Q: What does r²SCAN+rVV10 on rescaled rev-vdW-DF2 geometries give for Cu in place of one Rh atom in the top plane of the stepped Rh(211) surface (remark: the same calculation in rev-vdW-DF2 missed its lab check on pure metals; the slab may have a lower magnetic state)?
A: The substitution energy (Cu taken from solid Cu, Rh returned to solid Rh) is -0.35 eV and the segregation energy (from the like site 4.5 Å deep, negative if this site is favored) is -0.75 eV.

Q: What does r²SCAN+rVV10 on rescaled rev-vdW-DF2 geometries give for Ta-substituted tetragonal MoSi₂(112) (Si-terminated, one Si → Ta, site depth 2.5 Å) (remark: the same calculation in rev-vdW-DF2 missed its lab check on pure metals)?
A: The substitution energy (Ta taken from solid Ta, Si returned to solid Si) is 1.29 eV and the segregation energy (from the like site 4.4 Å deep, negative if this site is favored) is -0.39 eV.

Q: What does RPBE on rescaled rev-vdW-DF2 geometries give for a single I-for-Ru substitution 4.3 Å under the terminating Al plane of RuAl(100) (remark: the same calculation in rev-vdW-DF2 missed its lab check on pure metals)?
A: The substitution energy (I taken from gaseous HI minus ½ H2, Ru returned to solid Ru) is 4.37 eV.